Compound  Case  Theory  Remark  Result
Ta(CH3)3Cl adsorbed on the Si-terminated TaSi2(10-12) surface  -  rev-vdW-DF2  some starts fell apart, so it may be short-lived  minimum adsorbate–surface Ta–Si distance 2.72 Å; nearest-neighbour distance from adsorbate Ta to surface Ta 3.14 Å; minimum adsorbate–surface C–Ta distance 2.51 Å; minimum adsorbate–surface H–Ta distance 2.08 Å; minimum adsorbate–surface Cl–Si distance 2.19 Å; longest Ta-C bond length in the adsorbate 2.28 Å
TaF5 adsorbed on bare CoSi2(111), ending in a Si-Co-Si trilayer  coverage 0.91 per nm², intact  r2SCAN+rVV10  partly dissociated, with a bond stretched by over 18%  shortest Ta-Si bond length between adsorbate and surface 3.11 Å; shortest Ta-Co bond length between adsorbate and surface 2.48 Å; shortest F-Si bond length between adsorbate and surface 1.69 Å; largest Δr(Ta–F) upon adsorption 0.467 Å